First-principles data

HSE06+D3(BJ) gives the hydrogen interstitial (H_i) in the vicinity of the monolayer WSe2/a-HfO2 interface (0.4 Å on the monolayer WSe2 side of interface 2, bonded to 1 oxygen at charge +1 but to 2 hafnium at charge -1) (remark: one site in one model; one charge is only metastable; this method missed its lab check; includes rebonding) a vertical trap level above E_V of monolayer WSe2 for charge 0 to +1 of 0.29 eV, an ionic relaxation energy in charge state +1 after a vertical transition from charge state 0 of 3.25 eV and an offset ΔQ of the potential energy minima in the configuration coordinate diagram, +1/0 of 10.7 amu^½ Å.

HSE06+D3(BJ) gives a W vacancy near the amorphous Al2O3/monolayer WSe2 interface (3.2 Å into monolayer WSe2 from interface 2, site bonded to 6 Se) (remark: one site in one model; one charge is only metastable; includes a wider rearrangement of the stack; the carrier is trapped on other atoms nearby; not converged with the cell's size; a broken-symmetry spin state; this method missed its lab check) a vertical trap level above E_V of monolayer WSe2 for charge -3 to -4 of 2.08 eV, an ionic relaxation energy in charge state -4 after a vertical transition from charge state -3 of 0.13 eV, a vertical trap level above E_V of monolayer WSe2 for charge -4 to -3 of 1.76 eV, an ionic relaxation energy in charge state -3 after a vertical transition from charge state -4 of 0.19 eV and an offset ΔQ of the potential energy minima in the configuration coordinate diagram, -3/-4 of 3.2 amu^½ Å.